First-principles data

Calculations on Ta7Mo [I4/mmm] (+0.5% biaxial strain in the (001) plane) with EAM (force field) yield an E_strain of 0.656 meV per atom and a half-trace of the in-plane stress tensor (compression negative) of 1.190 GPa. Calculations on Cd2Hg4S3Se3 [P3m1, no. 156] (+2.4% (0001) biaxial strain) with PET-OMat-S (machine-learned potential) yield an E_strain of 8.032 meV per atom and a half-trace of the in-plane stress tensor (compression negative) of 1.834 GPa. With r2SCAN+D3(BJ), we obtain for n-butane (C4H10) (-2.4% (001) biaxial strain) an E_strain of 0.600 meV per atom and a half-trace of the in-plane stress tensor (compression negative) of -0.583 GPa. With SevenNet-l3i5 (machine-learned potential), we obtain for brownmillerite In2O5Sr2 (+1.6% (100) biaxial strain) an E_strain of 3.723 meV per atom and a half-trace of the in-plane stress tensor (compression negative) of 2.284 GPa. With PET-MAD-S 1.6+D3(BJ) (machine-learned potential), we obtain for Hf2S2Se8Sn3 [P3m1, no. 156] (+4.5% (0001) biaxial strain) an E_strain of 39.52 meV per atom and a half-trace of the in-plane stress tensor (compression negative) of 5.232 GPa. With OFR2, we obtain for Ge4STe3 [R3m] (-0.5% biaxial strain in the (0001) plane) an E_strain of 0.300 meV per atom and a half-trace of the in-plane stress tensor (compression negative) of -0.345 GPa. With rigid-ion Morse (force field), we obtain for ordered Sr0.5Ca0.5O [R-3m, no. 166] (-1% (0001) biaxial strain) an E_strain of 1.359 meV per atom and a half-trace of the in-plane stress tensor (compression negative) of -1.474 GPa. With vdW-DF-C09, we obtain for chalcopyrite zinc tin antimonide (uniaxial [100] strain of -1.5%) an E_strain of 0.763 meV per atom and a uniaxial stress σ (positive in tension) of -0.488 GPa. Calculations on CaO8P2Ti [C2/m, no. 12] (+2.4% (100) biaxial strain) with SevenNet-l3i5 (machine-learned potential) yield an E_strain of 7.411 meV per atom and a half-trace of the in-plane stress tensor (compression negative) of 3.710 GPa. With r²SCAN, we obtain for AgCuMgZn6 [Cm, no. 8] (+1.5% (010) biaxial strain) (remark: doubtful) an E_strain of 2.640 meV per atom. Calculations on HfSnO4 [Pmn21] (+2% uniaxial strain along [001]) with PBEsol yield an E_strain of 1.854 meV per atom and a uniaxial stress σ (positive in tension) of 2.478 GPa. Calculations on Co2NiAl5 [I4mm] (+1.2% uniaxial strain along [100]) with EAM (force field) yield an E_strain of 1.119 meV per atom and a uniaxial stress σ (positive in tension) of 2.410 GPa. Calculations on R-niobia [C2/m, no. 12] (-1% (010) biaxial strain) with MACE-MPA-0+D3(BJ) (machine-learned potential) yield an E_strain of 2.220 meV per atom and a half-trace of the in-plane stress tensor (compression negative) of -2.488 GPa. Calculations on MgSe4Sn2Sr [Cmmm, no. 65] (+3% biaxial strain parallel to (100), zero out-of-plane strain) with PBEsol yield an E_strain of 17.31 meV per atom and a half-trace of the in-plane stress tensor (compression negative) of 3.398 GPa. With SevenNet-l3i5 (machine-learned potential), we obtain for Cu2Ga2O5Se2Sr3 [I4/mmm, no. 139] (uniaxial [100] strain of +0.5%) an E_strain of 0.092 meV per atom and a uniaxial stress σ (positive in tension) of 0.381 GPa. Calculations on PbSnTe2 [P4/mmm] (-1.5% biaxial strain in the (001) plane) with r²SCAN yield an E_strain of 6.482 meV per atom and a half-trace of the in-plane stress tensor (compression negative) of -2.128 GPa.